First-principles data

When F at an interstitial site in Al3Sc (Pm-3m) (alternative low-energy site, F coordinated by 2 Al, 1.48 Å from the nearest ideal Al position) is calculated with PBEsol on rescaled r2SCAN geometries (remark: not checked against measurements), the E − E_ref (no ZPE, ref. = most stable site in r2SCAN, with F adjacent to 3 Al + 1 Sc) is 0.15 eV.

When C at an interstitial site in Ti2N (P42/mnm) (a further low-energy defect structure, host N dislodged to an off-lattice position by C taking its site, 6 Ti and 1 N around the C atom, which lies 0.13 Å from the closest ideal N site) is calculated with RPBE on rescaled r2SCAN geometries (remark: not checked against measurements; the lowest interstitial has a host atom off its site, which may take a high barrier to reach), the relative energy (above r2SCAN's most stable site, which has C next to 6 Ti, host N displaced off the lattice sites; without zero-point energy) is 0.05 eV.

When P at an interstitial site in Cu (Fm-3m) (alternative low-energy site, P coordinated by 7 Cu, 1.56 Å from the nearest ideal Cu position) is calculated with r2SCAN+rVV10 on rescaled r2SCAN geometries (remark: not checked against measurements), the relative energy (above r2SCAN's most stable site, which has P next to 6 Cu, host Cu displaced off the lattice sites; without zero-point energy) is 0.05 eV.

When interstitial O in Mo3Si (Pm-3n) (another low site, O next to 1 Si and 3 Mo, 1.25 Å from the nearest ideal Si site) is calculated with r2SCAN+rVV10 on rescaled r2SCAN geometries (remark: not checked against measurements), the E − E_ref (no ZPE, ref. = most stable site in r2SCAN, with O adjacent to 1 Si + 3 Mo) is 0.12 eV.